Crystal; Symmetry; Functional; Result
RbLiTeI6; No. 149; r2SCAN+rVV10; "nearest neighbours (Li–I) 2.95 Å; nearest neighbours (Te–I) 2.96 Å; nearest neighbours (Rb–I) 3.57 Å"
K10Se4S; No. 87; r2SCAN + SOC; "valence spin splitting 0.00 meV; valence spin splitting coefficient α 0.00 eV Å; conduction spin splitting 0.00 meV; conduction spin splitting coefficient α 0.00 eV Å"
UFeSi; Pnma; r2SCAN meta-GGA; net moment 0.18 μB/atom
Ga(IO3)3; No. 173; r2SCAN meta-GGA; "bulk over shear modulus 1.83; longitudinal sound speed 3.54 km/s; transverse sound speed 1.99 km/s; mean sound speed 2.21 km/s; Debye temperature 269 K; minimum lattice thermal conductivity 0.70 W/(m K)"